Calculated properties

WC gives SrGaN (space group P4/nmm) (remark: doubtful: it includes the strain energy of another functional's geometry) a formation energy of -0.69 eV per atom. DFT-r2SCAN predicts that MgRuGa (space group Pmmm) has a formation energy of -0.25 eV per atom.